Simulation summary

Within transition-state theory on optB88-vdW//r2SCAN+rVV10, the reaction [C6H6N]* + ZrCl4 → Cl* + [C6H6N]ZrCl3 at a full inhibitor layer of aniline (bound by aniline + OH* → C6H6N* + H2O; 4.2 per nm²), less one molecule per cell, on amorphous HfO2 with 6.7 OH per nm² (1.19 nm² cell, gas at 10 Pa) (remark: not checked against measurements; from a constrained structure, not a true saddle; one patch of a glass that a learned potential made; the constraint may raise the top; the products lie above the transition state; with estimated vibrations) is found to have a lg(k/s⁻¹) for the reaction starting from the adsorbed state, 250 °C of 0.7.